Simulation summary

rhombohedral ThAl2CaO6 (R32) by r2SCAN => density 6.71 g/cm³, energy above competing phases 32 meV/atom, cohesive energy 6.78 eV/atom
tetragonal Al5Ag2Mn9 (P4mm) by r2SCAN => density 6.17 g/cm³, energy above competing phases 46 meV/atom, cohesive energy 3.47 eV/atom, states at Fermi level 0.44 per eV per atom
Gd8AgGa7O24 (P21/m) by r2SCAN => density 8.10 g/cm³, energy above competing phases 53 meV/atom, cohesive energy 5.86 eV/atom
CsCuP2S6 (I4/mcm) by r2SCAN => density 2.60 g/cm³, energy above competing phases 70 meV/atom, cohesive energy 3.41 eV/atom
ordered inverse spinel MnMg2O4 by r2SCAN => density 3.89 g/cm³, energy above competing phases -11 meV/atom, cohesive energy 5.20 eV/atom; vs observed: MnMg2O4 (Fd-3m): density = 3.63 g/cm³
tetragonal ZnBa2O2Te (P4/mbm) by r2SCAN => density 5.98 g/cm³, energy above competing phases 45 meV/atom, cohesive energy 4.41 eV/atom
hexagonal In3Hf2B2 (P-6m2) by r2SCAN => density 9.48 g/cm³, cohesive energy 5.10 eV/atom, states at Fermi level 0.383 per eV per atom
rhombohedral Sn2CaAs2 (R-3m) by r2SCAN => density 5.37 g/cm³, energy above competing phases -46 meV/atom, cohesive energy 3.46 eV/atom, states at Fermi level 0.05 per eV per atom
TiAl2Ge (Pmma) by r2SCAN => density 4.55 g/cm³, energy above competing phases 141 meV/atom, cohesive energy 4.20 eV/atom, states at Fermi level 0.44 per eV per atom
Ti2BN (Cmcm) by r2SCAN => density 4.96 g/cm³, energy above competing phases 19 meV/atom, cohesive energy 6.53 eV/atom, states at Fermi level 0.34 per eV per atom
tetragonal Ag3Mg (I4/mmm) by r2SCAN => density 8.28 g/cm³, energy above competing phases -5 meV/atom, cohesive energy 2.71 eV/atom, states at Fermi level 0.27 per eV per atom
tetragonal Si7C6 (P-4m2) by r2SCAN => density 3.07 g/cm³, cohesive energy 6.24 eV/atom
KNaZnSiSe4 (P4/nbm) by r2SCAN+rVV10 => density 4.14 g/cm³, energy above competing phases 29 meV/atom, cohesive energy 3.40 eV/atom
tetragonal ThLaCN (P4/nmm) by r2SCAN => density 8.70 g/cm³, energy above competing phases 64 meV/atom, cohesive energy 6.53 eV/atom, states at Fermi level 0.20 per eV per atom
BaMgPF (P4/nmm) by r2SCAN => density 3.96 g/cm³, energy above competing phases -30 meV/atom, cohesive energy 4.31 eV/atom
rhombohedral Au3Pt2 (R-3m) by r2SCAN => density 19.69 g/cm³, energy above competing phases 25 meV/atom, states at Fermi level 0.66 per eV per atom